BTO (BaTiO3) [Amm2] (wavelength: 589) was studied in HSE06 with independent particles, at long wavelengths, where its long-wavelength refractive index (HSE06-IPA) equals 2.14 and its static birefringence Δn (HSE06, IPA) equals 0.067. In experiments on it, the refractive index is 2.395 (orthorhombic, at 589 nm, least principal value) and the size of the birefringence is 0.115 (orthorhombic, single crystal, 273 K, n_a - n_b, orthorhombic axes, a polar). bismuth(III) sulfide (Bi2S3) [R-3m] (wavelength: 589) was studied in HSE06 with independent particles, at long wavelengths, where its long-wavelength refractive index (HSE06-IPA) equals 3.50 and its static birefringence Δn (HSE06, IPA) equals 0.183. Within HSE06 with independent particles, at long wavelengths, chalcopyrite silver aluminium selenide (wavelength: 589) is found to have a long-wavelength refractive index (HSE06-IPA) of 2.38 and a static birefringence Δn (HSE06, IPA) of 0.050. When AgAlSe2 (I-42d) is measured, the refractive index is 2.47 (chalcopyrite). Within HSE06 with independent particles, at long wavelengths, orthorhombic perovskite cesium strontium chloride (wavelength: 589) is found to have a long-wavelength refractive index (HSE06-IPA) of 1.60 and a static birefringence Δn (HSE06, IPA) of 0.002. Mo2Sr5N7 [P-1] (wavelength: 450) was studied in HSE06 with independent particles, at long wavelengths, where its long-wavelength refractive index (HSE06-IPA) equals 2.32 and its static birefringence Δn (HSE06, IPA) equals 0.151.